DFT results

* RuAl(110) slab, initially bare, with H surface coverage of 4.0 atoms per square nanometre, removal of one surface atom as AlH3(g), 1.00 nm^2 surface supercell: r2SCAN+rVV10 (remark: not checked against measurements; an upper bound; r2SCAN+rVV10's magnetism here may be an artefact) removal energy (at the easiest site found, with any ligands taken from the surface) 7.23 eV
* amorphous In-Ga-Zn oxide (In:Ga:Zn = 1:3:2), O atom (bonded to 2 Ga and 1 Zn; 3.38 Å from the defect) at interstitial H (charge +1; as a hydroxyl; nearest metals Ga at 2.5 Å, Zn at 2.6 Å, Zn at 2.6 Å, Zn at 2.7 Å and Zn at 2.7 Å): LAK on r2SCAN geometries (remark: such values missed their lab check; a learned potential made the glass) quadrupole coupling C_Q of ¹⁷O 5.01 MHz
* beta-Si3N4 [P63/m], Si on N's site, on the N site with 3 Si neighbours at a mean 1.73 Å, net spin 1 μB at charge 0 and 0 μB at charge -1, in a metastable form at charge -1: HISS (remark: one charge is never the lowest (negative U); such values missed their lab check) relaxation energy (charge 0, from the geometry of charge -1) 0.74 eV, Huang Rhys factor (charge 0, from the geometry of charge -1) 8.9, effective phonon energy (charge 0, along the 0/-1 configuration coordinate) 73 meV, relaxation energy (charge -1, from the geometry of charge 0) 0.75 eV, Huang Rhys factor (charge -1, from the geometry of charge 0) 9.0, effective phonon energy (charge -1, along the 0/-1 configuration coordinate) 74 meV
* monoanion [Cu(NO3)2(H2O)2]⁻ in water solution, tetrahedral, singlet, ligand bound by 2 O; ligand, in any protonation state: nitrate: ωB97M-V/SMD//B3LYP-D4 with 12 explicit outer waters total intrinsic atomic orbital charge on the outer waters -0.22 e
* P42/nmc-phase Hf0.5Zr0.5O2 with 6.25% La and 3.12% Ge cation substitution, compensated by vacancies on 1.56% of the O sites, cell and ions relaxed to zero stress, single Zr15Hf14La2GeO63 SQS cell: HSE (remark: the same calculation in r2SCAN+rVV10 missed its lab check) mean static permittivity (at fixed strain) 41.5, lowest principal static permittivity (at fixed strain) 21.8, middle principal static permittivity (at fixed strain) 44.1, highest principal static permittivity (at fixed strain) 58.5
* the gas-phase dissociative ionization e⁻ + SOCl → SCl + O⁺ + 2 e⁻: r2SCAN-D4//ωB97X-D3(BJ) (remark: not checked against measurements) thermochemical threshold energy at 0 K 18.71 eV
* gas-phase reaction MnCp(CO)2(N2) → MnCp(CO)2 + N2: ωB97M(2)//PBE0-D3(BJ) (remark: this method missed its lab check; far from the other functionals; a ground state's spin is unsure) bond dissociation enthalpy at 298 K 187.3 kJ/mol
* gaseous VMe, name: methylvanadium: CCSD(T)//ωB97X-D3(BJ) (remark: not checked against measurements) vertical ionization energy 6.79 eV, vertical electron affinity 0.75 eV, adiabatic electron affinity 0.78 eV, anion vertical detachment energy 0.79 eV
* amorphous indium gallium zinc oxide with an atomic ratio of In:Ga:Zn = 1:2:1, O atom (bonded to 1 In and 2 Ga at 1.85 to 2.23 Å) (the lower in coupling of 2 such), sample 1, generated by quenching, no defect introduced: LAK on r2SCAN geometries (remark: such values missed their lab check; a learned potential made the glass) quadrupole coupling C_Q of ¹⁷O 4.20 MHz
* In2O3 (amorphous), O atom (neighbours In at 2.05 Å (which has 5 O), In at 2.09 Å (5 O), In at 2.17 Å (5 O); 2.78 Å from the defect) at an O vacancy (charge +2; the missing O was bonded to 4 In; nearest metals In at 2.1 Å, In at 2.2 Å, In at 2.9 Å, In at 3.0 Å and In at 3.9 Å), 1 eV smearing, energy calibration from the experimental ZnO peak position: r2SCAN with half a core hole (remark: not checked against measurements; a learned potential made the glass) peak cross-section of the O K-edge absorption (1st of 2 peaks) 1.33 Mb, peak cross-section of the O K-edge absorption (2nd of 2 peaks) 0.90 Mb
* single water molecule incorporated molecularly or as two hydroxyl groups in amorphous indium gallium zinc oxide (In:Ga:Zn = 1:1:2), mean over sites beside voids, Fermi level at the conduction band minimum, against water vapour: HISS (remark: a learned potential made the glass; not checked against measurements, and a related check on crystals missed; without dispersion) formation energy (charge 0, as two hydroxyls) -1.20 eV, formation energy (charge 0, as a whole molecule) -0.57 eV
* NbAs [I41md], freestanding 1.77 nm (001) film, 12 atomic layers thick, inequivalent surfaces, Nb-terminated top covered by an ordered hydrogen overlayer at 8.3 atoms nm⁻²: RPBE on rescaled r2SCAN geometries (remark: this method missed its lab check on elements' work functions) work function (mean of the top and bottom faces) 4.99 eV